Within r2SCAN+U, barite-type BaCrO4 is found to have a density of 4.55 g/cm³ and an energy above competing phases of -171 meV/atom. Experiment gives it a density of 4.5 g/cm³ (288 K, printed as specific gravity).
Tl2LuF5 (space group Cmcm, No. 63) was studied in r2SCAN, where its density equals 7.78 g/cm³, its energy above competing phases equals 22 meV/atom and its cohesive energy equals 4.74 eV/atom.
Within PBEsol, Cr2TaNbO8 (space group Imm2, No. 44) is found to have a density of 6.55 g/cm³.
PmRh6BBi (space group F-43m, No. 216) was studied in r2SCAN, where its density equals 11.80 g/cm³, its energy above competing phases equals 65 meV/atom and its states at Fermi level equals 0.83 per eV per atom.
Tl3Cr4O12 (space group R3, No. 146) was studied in r2SCAN+U, where its density equals 5.45 g/cm³ and its energy above competing phases equals 46 meV/atom.
BiZn2O2(PO4) (space group Pnma, No. 62) was studied in r2SCAN, where its density equals 6.31 g/cm³, its energy above competing phases equals 11 meV/atom and its cohesive energy equals 4.46 eV/atom.
K2TcI6 (space group P21/c) was studied in r2SCAN+rVV10, where its density equals 4.53 g/cm³, its energy above competing phases equals -29 meV/atom and its cohesive energy equals 2.81 eV/atom.
Sr3Mn2Ni4P6 (space group I4/mmm, No. 139) was studied in r2SCAN, where its density equals 4.95 g/cm³, its energy above competing phases equals -1 meV/atom, its cohesive energy equals 4.29 eV/atom and its states at Fermi level equals 0.41 per eV per atom.
Li3Ni2Cr3S8 (space group P-3m1, No. 164) was studied in r2SCAN+rVV10, where its density equals 3.81 g/cm³, its energy above competing phases equals 40 meV/atom and its cohesive energy equals 4.22 eV/atom.
Na2MgGeS4 (space group I-4, No. 82) was studied in r2SCAN, where its density equals 2.37 g/cm³, its energy above competing phases equals 19 meV/atom and its cohesive energy equals 3.60 eV/atom.
Within r2SCAN, SrCu2S2 (space group Fmmm) is found to have a density of 4.67 g/cm³, an energy above competing phases of 105 meV/atom and a cohesive energy of 4.11 eV/atom.
Within PBE, CsSnF3 (space group R3m, No. 160) is found to have a density of 4.25 g/cm³, an energy above competing phases of 31 meV/atom and a cohesive energy of 3.96 eV/atom.